Simulation summary

According to r2SCAN+rVV10, monoclinic (P21/c) Hf0.5Zr0.5O2 with Al on 6.25% of the cation sites and H on 3.12% of the anion sites (stress-free, one quasi-random Hf15Zr15Al2O62H2 cell) (remark: not checked against measurements) has an energy relative to the polar orthorhombic Pca2_1 phase of -29.4 meV per formula unit.

According to HSE06, N on C's site near the interface of SiO2 on the polar faces of 4H-SiC (3.9 Å into the 4H-SiC from interface 1, the Si face, (0001), of 4H-SiC against SiO2, at a site bonded to 4 Si) (remark: one site in one model; one charge is only metastable; a charge may be bound only by the small cell; this method missed its lab check; includes rebonding) has a vertical (0 → +1) level relative to the valence band maximum of 4H-SiC of 2.42 eV, a lattice relaxation energy following the vertical 0 → +1 transition of 0.87 eV and a ΔQ between the relaxed geometries of charge states +1 and 0 of 2.0 amu^½ Å.

According to r²SCAN, an N dangling bond bonded to two Si, close to the interface of Si3N4 on polar Al0.25Ga0.75N faces (5.3 Å into amorphous Si3N4 from interface 1 (metal-polar Al0.25Ga0.75N(0001)/Si3N4)) (remark: one site in one model; shallow levels aren't counted) has a q(EF = E_VBM), Al0.25Ga0.75N of 1 e and a lowest-energy charge state with the Fermi level at the Al0.25Ga0.75N CBM of -1 e.

At the rev-vdW-DF2 level, decomposition of adsorbed CCHCHCHCCHCHC to adsorbed CHCHCCHCHC and adsorbed CHC on the Pt(111) surface (remark: not checked against measurements) shows an energy of reaction with all species adsorbed separately of 0.69 eV.

According to transition-state theory on HSE06-D3(BJ)//r2SCAN+rVV10, the etch step (*N)(*O)2SiF + HF(g) + H2O(g) → (*N)(*O)SiF2 + *OH + H2O(g) (HF breaking the Si-O back bond, with H2O as the proton's relay) on amorphous Si2N2O with 1.7 NH2, 3.4 OH and 3.4 NH per nm² (at the Si that starts bonded to F at 1.59, O at 1.62, O at 1.62 and N at 1.70 Å, whose 1.62 Å bond breaks, 1.18 nm² cell) (remark: r2SCAN+rVV10 missed its lab check on barriers; a higher saddle may lie on the way; a lower path may exist; its edge-sharing tetrahedra may be unusually reactive; one patch of a glass that a learned potential made; one site of one small amorphous model; the surface is metastable, as it has a lower form) has a log₁₀ of the surface reaction rate constant k (s⁻¹) from the adsorbed state at 25 °C of -26.9, a log₁₀ of the surface reaction rate constant k (s⁻¹) from the adsorbed state at 250 °C of -10.4 and a log₁₀ of the surface reaction rate constant k (s⁻¹) from the adsorbed state at 600 °C of -1.6.

At the LAK on r2SCAN geometries level, an O atom (bonded to 2 In and 2 Zn; 2.89 Å from the defect) at an O vacancy holding one H (charge +1; as H on metal; the missing O was bonded to 3 In; nearest metals In at 2.0 Å, In at 2.3 Å, In at 2.3 Å, Zn at 3.0 Å and In at 3.4 Å) in a-InZnO (In:Zn = 5:1) (remark: such values missed their lab check; a learned potential made the glass) shows a C_Q(¹⁷O) of -1.91 MHz.

According to PBEsol on r2SCAN+rVV10 geometries, an MFM capacitor at 0 V (ferroelectric: tetragonal P4mm PbZr0.5Ti0.5O3 (001), both electrodes: Al (001)) (16 cation planes thick, ending in (Zr,Ti)O2 below and PbO above, ordered alloy, fcc Al strained to fit the film, abrupt single-domain model) (remark: not checked against measurements; an electrode reconstructed; carriers spilled into the film in r2SCAN+rVV10, so barriers and fields reflect a pinned band edge, not the interface) has a Δ[(φn,top + φn,bottom)/2] between polarization states (up − down) of -0.50 eV.

At the DD-RSH-CAM level, Ni on Al's site in luzonite Ga3AlAs4 (space group P-43m) (an ordered alloy) (remark: may be too deep; less sure for a partly filled d or f shell; this method missed its lab check) shows a (-/0) thermodynamic transition level above the valence band edge of 0.05 eV and a (-/0) thermodynamic transition level below the conduction band edge of 1.84 eV.

At the HSE06 band edges on the r2SCAN+rVV10 line-up level, an orthorhombic (Pca2_1) Hf0.5Zr0.5O2(001) ferroelectric capacitor with Pt(110) electrodes at zero bias (8 cation planes in the ordered alloy film, lattice mismatch taken up by straining the fcc platinum, sharp-interface monodomain model, polarization relative to the cubic fluorite parent) (remark: this method missed its lab check; the electrode is strained by up to 5.7%; an electrode reconstructed) shows a p-type SBH (polarization into the interface) of 2.04 eV.

At the rev-vdW-DF2 level, the band of the Hf-O stretch of O bonded to Hf and Mo (mixed with the Hf-O stretch of OH bonded to three Hf; the lower in wavenumber of 2 such; one mode per cell) at the reacting site after the step O-H* + O-MoO2Cl* → (O)2MoO2* + HCl (earlier: MoO2Cl2 binds at O-H and loses Cl as HCl) on hydroxylated monoclinic HfO2(-111), with 2.3 terminal OH and 2.3 bridging OH per nm² (1.3 nm² cell) (remark: not checked against measurements; other bonds also changed, which the equation doesn't show; the product may have lower forms; less sure, as it couples to atoms that were held) shows an IR band intensity per simulation cell (electric field along the surface normal) of 0.3 km/mol.

According to transition-state theory with Eckart tunneling on PBE0-D3(BJ)//ωB97X-D3(BJ), the exchange reaction Ga(CH3)3(g) + GeH4(g) → GaH(CH3)2(g) + GeH3CH3(g) (remark: not checked against measurements) has a log10 of the high-pressure-limit rate constant (cm³ molecule⁻¹ s⁻¹) at 100 °C of -31.6, a log10 of the high-pressure-limit rate constant (cm³ molecule⁻¹ s⁻¹) at 200 °C of -27.8, a log10 of the high-pressure-limit rate constant (cm³ molecule⁻¹ s⁻¹) at 300 °C of -25.2 and a log10 of the high-pressure-limit rate constant (cm³ molecule⁻¹ s⁻¹) at 400 °C of -23.4.

At the r2SCAN+rVV10 level, the etch step (*O)2SiF2 + HF(g) + H2O(g) → (*O)SiF3 + *OH + H2O(g) (HF breaking the Si-O back bond, with H2O as the proton's relay; once the site has reacted with 1 HF) on non-crystalline SiO2 with free OH at an areal density of 1.4 nm⁻² (at the Si atom initially bonded to two F (1.58, 1.58 Å) and two O (1.59, 1.60 Å), 1.60 Å bond cleaved, 1.45 nm² surface cell) (remark: not checked against measurements; one patch of a glass that a learned potential made; one site of one small amorphous model; the surface is metastable, as it has a lower form) shows a co-adsorption energy of the two reactant molecules (negative if bound) of -1.24 eV, an energy of reaction for infinitely separated reactants and products of -0.42 eV, a reaction energy E_rxn (separated reactants to separated products, best of the sites sampled) of -0.57 eV and a final-state energy relative to the separated reactants (products still adsorbed) of -1.62 eV.